Calculated properties

With DFT-r2SCAN, we obtain for Hf2Ta4Rh5Ir2Sb7 (space group C2, no. 5) a volume of 21 Å³ per atom.
Calculations on Li2MgSnSe4 (space group I-4, no. 82) with r2SCAN+rVV10 yield a volume of 25 Å³ per atom.